Compound & Case & Method & Remark & Activation entropy at 298 K and 1 bar relative to the separated reactants on the singlet surface [J/(mol K)] & Zero-point energy correction to the activation enthalpy from separated reactants (singlet pathway) [kJ/mol] \\
\hline
the gas-phase reaction Hf(MeCp)2(CH3)2 + cyclo[NHSiH2NHSiH2] → Hf(NHSiH2NHSiH2(cyclo[C(CH3)CHCHCHCH]))(MeCp)(CH3)2 & second reactant: a molecular model of a silazane ring of two Si; surface modeled: silicon nitride & ωB97X-D3(BJ) & a structure keeps a stray imaginary mode & -204.0 & 6.5 \\